Computed values

| formula | space group | functional | Θ_D (elastic) [K] |
|---|---|---|---|
| indium gallium nitride (InGa₂N₃) | I-4m2, No. 119 | PBEsol | 508.3 |